HSE06 run on near-interface V_O–Cl defect in the m-HfO2(001)/a-SiO2 stack, defect depth 0.2 Å from interface 1, host m-HfO2 (remark: one site in one model; the defect moves or rebonds away from this site; includes a wider rearrangement of the stack; its depth differs with its charge; this method missed its lab check) finished: defect level (+1/-1) measured from the valence band edge of monoclinic HfO2 = 4.38 eV